First-principles data

When GaZn₂Sc (No. 62) is calculated with r²SCAN, the density is 6.24 g/cm³, the energy above competing phases is 66 meV/atom, the cohesive energy is 2.86 eV/atom and the states at Fermi level is 0.29 per eV per atom.
When NbNaTe₂ (No. 166) is calculated with r²SCAN, the density is 5.66 g/cm³, the energy above competing phases is 126 meV/atom, the cohesive energy is 3.66 eV/atom and the states at Fermi level is 0.38 per eV per atom.
We ran r²SCAN on La3MoO6 (C2/m) and found that its density is 5.96 g/cm³, its energy above competing phases is 67 meV/atom and its cohesive energy is 6.67 eV/atom.
When YCoHfN3 (Pnma) is calculated with r²SCAN, the density is 8.97 g/cm³, the energy above competing phases is 37 meV/atom, the cohesive energy is 6.29 eV/atom and the states at Fermi level is 0.16 per eV per atom.
When MoCu₄O₅ (No. 8) (spin-unpolarized) is calculated with r²SCAN, the density is 5.38 g/cm³ and the cohesive energy is 4.65 eV/atom.
When Sr₂LiIO₆ (No. 87) is calculated with r²SCAN, the density is 5.42 g/cm³ and the cohesive energy is 4.37 eV/atom.
When Zn₂VHf (No. 115) is calculated with r²SCAN, the density is 9.56 g/cm³, the energy above competing phases is 47 meV/atom, the cohesive energy is 3.66 eV/atom and the states at Fermi level is 0.63 per eV per atom.
We ran r2SCAN+rVV10 on GaPt₂Se₅F (No. 25) and found that its density is 7.70 g/cm³, its energy above competing phases is 39 meV/atom and its cohesive energy is 4.12 eV/atom.
We ran r²SCAN on CoBa₂O₄ (No. 14) and found that its density is 5.57 g/cm³, its energy above competing phases is -12 meV/atom and its cohesive energy is 5.17 eV/atom.
We ran r²SCAN on In₉Ni₄Y₁₁ (No. 65) and found that its density is 6.57 g/cm³, its energy above competing phases is -6 meV/atom, its cohesive energy is 4.18 eV/atom and its states at Fermi level is 0.52 per eV per atom.
We ran r²SCAN on corundum-type Co₂O₃ and found that its density is 6.54 g/cm³, its energy above competing phases is -35 meV/atom and its cohesive energy is 4.92 eV/atom. Experimentally, Co2O3 (phase not stated) has a density of 5.18 g/cm³ (given as specific gravity).
We ran r2SCAN+rVV10 on SnSiF (No. 13) and found that its density is 4.46 g/cm³, its energy above competing phases is 98 meV/atom, its cohesive energy is 4.38 eV/atom and its states at Fermi level is 0.19 per eV per atom.
When PtMg₃La₃Si₂ (No. 189) is calculated with r²SCAN, the density is 5.67 g/cm³, the cohesive energy is 4.32 eV/atom and the states at Fermi level is 0.636 per eV per atom.
When WRh₂O₇ (No. 25) is calculated with r2SCAN+rVV10, the density is 6.87 g/cm³, the energy above competing phases is 248 meV/atom, the cohesive energy is 5.28 eV/atom and the states at Fermi level is 0.28 per eV per atom.
When Cu2SnO5 (C2/c) is calculated with r2SCAN+rVV10, the density is 6.60 g/cm³, the energy above competing phases is 92 meV/atom and the cohesive energy is 4.31 eV/atom.
We ran r²SCAN on WIn₄O₅ (No. 164) and found that its density is 8.21 g/cm³, its energy above competing phases is 278 meV/atom, its cohesive energy is 4.46 eV/atom and its states at Fermi level is 0.24 per eV per atom.
When Ti₄Te₅ (No. 12) is calculated with r2SCAN+rVV10, the density is 6.18 g/cm³, the energy above competing phases is 12 meV/atom, the cohesive energy is 4.43 eV/atom and the states at Fermi level is 0.52 per eV per atom.
When Mg₄CN₄ (No. 62) is calculated with r²SCAN, the density is 2.74 g/cm³, the energy above competing phases is 77 meV/atom and the cohesive energy is 4.51 eV/atom.
We ran r²SCAN on InFeMg₃N₄ (No. 14) and found that its density is 4.56 g/cm³, its energy above competing phases is 23 meV/atom and its cohesive energy is 4.04 eV/atom.
We ran r²SCAN on ReMn2GeC (Cmcm) and found that its density is 9.82 g/cm³, its cohesive energy is 5.07 eV/atom and its states at Fermi level is 0.505 per eV per atom.
When WNi₃O₆ (No. 146) is calculated with r2SCAN+U, the density is 7.33 g/cm³.
We ran r²SCAN on IrOs₄Ta₂ScB₂ (No. 127) and found that its density is 16.93 g/cm³, its energy above competing phases is 118 meV/atom, its cohesive energy is 7.67 eV/atom and its states at Fermi level is 0.28 per eV per atom.
We ran r²SCAN on Sr₃N₂ (No. 167) and found that its density is 4.29 g/cm³, its energy above competing phases is 37 meV/atom and its cohesive energy is 3.64 eV/atom.
We ran r²SCAN on SrNiC (C2/m) and found that its density is 4.86 g/cm³, its energy above competing phases is 27 meV/atom, its cohesive energy is 4.82 eV/atom and its states at Fermi level is 0.28 per eV per atom.
We ran r2SCAN+U+rVV10 on Mn₂CoBiO₆ (No. 13) and found that its density is 7.40 g/cm³ and its energy above competing phases is 43 meV/atom.
When Cu₇Te₂ (No. 164) (spin-unpolarized) is calculated with r2SCAN+rVV10, the density is 8.01 g/cm³, the cohesive energy is 3.80 eV/atom and the states at Fermi level is 0.239 per eV per atom.
We ran r2SCAN+U on Ni₂Cu₂O₅ (No. 58) and found that its density is 5.93 g/cm³.
We ran r²SCAN on In₈C (No. 132) and found that its density is 6.76 g/cm³, its cohesive energy is 2.83 eV/atom and its states at Fermi level is 0.45 per eV per atom.
When Ti₂Hf₂ScAuBa₆O₁₈ (No. 139) is calculated with r²SCAN, the density is 7.31 g/cm³, the energy above competing phases is 11 meV/atom and the cohesive energy is 6.22 eV/atom.
When MgCu₂O₄ (No. 13) (spin-unpolarized) is calculated with r²SCAN, the density is 4.70 g/cm³ and the cohesive energy is 4.20 eV/atom.
We ran r²SCAN on Al7C (P21/c) and found that its density is 2.78 g/cm³, its energy above competing phases is 73 meV/atom, its cohesive energy is 4.09 eV/atom and its states at Fermi level is 0.24 per eV per atom.
When Be₂Zn₃O₅ (No. 4) is calculated with r²SCAN, the density is 5.15 g/cm³, the energy above competing phases is 33 meV/atom and the cohesive energy is 4.76 eV/atom.